DFT results

MoTaS₄ in Pc by rVV10 -> minimum optical phonon frequency ω_min at the Γ point (imaginary modes negative) 104.5 1/cm
SnPd₂Hf, slab cut parallel to the (110) plane, about 9 Å thick, with Ti for the outermost Hf by hybrid DFT (HSE06) -> computed bandgap 0.00 eV
CdAg₂SiSe₄ in I4̄2m, Sb dopant on a Cd site (Sb_Cd), 1 in 4 by DFT (r2SCAN) -> substitution energy 2.30 eV
NiPt₈ in I4/mmm, (1 0 0) surface plane, 12.3 Å film by EAM (force field) -> surface formation energy 2.54 J/m2
InCuAgHf in F4̄3m, (1 1 0) surface plane, 13.8 Å film by DFT (r2SCAN) (remark: doubtful: the cells may differ in a second way, such as a distortion that only some of them made, so their differences needn't come from the stated change) -> film thickness (nucleus to nucleus) 13.08 Å, closest atom–atom distance 2.650 Å
Pt2PdTe3Se3 in P31m by rVV10 -> V/N 23.8 Å3/atom
SnTaS₃Se in P3m1, neutral missing Se atom (v_Se), 24-atom cell, from the pure elements by MACE-MPA-0 (machine-learned potential) (remark: doubtful: it includes the strain energy of another functional's geometry) -> formation enthalpy 1.97 eV
Ta2NbVN4 in P-6m2, (11-20) surface, 7.2 Å film by PBEsol+DMFT -> maximum long-time d-shell magnetic moment in the paramagnetic phase 0.870 μB, largest instantaneous d-shell magnetic moment 1.912 μB, quasiparticle mass enhancement 1/Z 1.395
Ru₃Nb₂Ti in P4/mmm, (1 1 0) surface plane, 10.7 Å film by hybrid DFT (HSE06) -> computed bandgap 0.00 eV
Al₄Ga₃InSb₈ in C2 by DFT (r2SCAN) -> V/N 30.0 Å3/atom
MgBa₂P₂ in Ibam, O dopant on a P site (O_P), 1 in 12 by r2SCAN+D3(BJ)-ATM -> substitution energy -1.15 eV
Rh2Te in P31m, neutral Te-on-Rh antisite (4-fold site), 27-atom cell, Rh-rich by rev-vdW-DF2 (remark: doubtful: it includes the strain energy of another functional's geometry) -> formation enthalpy 1.09 eV
Ga₃CoHf₃ in C2/m by BEEF-vdW -> DOS near E_F (about ±0.4 eV) 0.688 states/eV per atom
PdPt₅Ge₂Si in Amm2, (0 1 0) surface plane, 22.8 Å film by r2SCAN+D3(BJ) (remark: doubtful: it includes the strain energy of another functional's geometry) -> surface formation energy 1.80 J/m2
Pt₂Te₂Se₅S₃ in P1 by rVV10 -> bulk modulus B_0 34 GPa
GaAlCuAgSe₂Te₂ in C2 by hybrid DFT (HSE06) -> computed bandgap 1.51 eV